NiAs-type BeSe
functional: RPA@r2SCAN
formation energy per atom: -0.5 eV per atom

AgBrO2Sr2 [R-3m]
functional: PBEsol
formation energy per atom: -2.1 eV per atom

Cu3In [P-6m2]
functional: HISS+SOC
average band velocity magnitude at EF: 11.78 10⁵ m/s

InF [P4/nmm]
functional: rVV10
highest zone-center phonon frequency of the computed cell: 233.8 cm⁻¹